First-principles data

Compound & Symmetry & Method & Result \\
\hline
CoCrTe6 & R-3 & r2SCAN meta-GGA & mean Bader charge (Co) 0.13 e; mean Bader charge (Cr) 0.92 e; mean Bader charge (Te) -0.18 e \\
magnesium cadmium zinc selenide Mg$_{2}$CdZnSe$_{4}$ & I$\bar{4}$2m, No. 121 & r²SCAN+rVV10 & mean Bader charge (Mg) 1.65 e; mean Bader charge (Cd) 0.81 e; mean Bader charge (Zn) 0.84 e; mean Bader charge (Se) -1.24 e \\